Computed values

crystal; system; functional; remark; +1/0 CTL relative to the In0.5Ga0.5As VBM [eV]; 0/-1 CTL relative to the In0.5Ga0.5As VBM [eV]
a regular As-As bond with added Cl near the interface of Al2O3 on As-terminated In0.5Ga0.5As(001); 1.2 Å into the In0.5Ga0.5As from interface 1, the upper As-terminated (001) face of In0.5Ga0.5As against Al2O3; DFT (r2SCAN); "one site in one model; one charge is only metastable; the passivant doesn't stay bonded at the defect; includes a wider rearrangement of the stack; the same calculation in HSE06 missed its lab check"; -0.88; -0.04